{"compound": "AuAsTe", "space_group": "Cm", "method": "r²SCAN+rVV10", "minimum Au–As interatomic distance [angstrom]": 2.55, "minimum As–Te interatomic distance [angstrom]": 2.63}
{"compound": "CsNaPbO3", "space_group": "Cmcm", "method": "DFT (r2SCAN)", "computed E_gap [eV]": 1.41}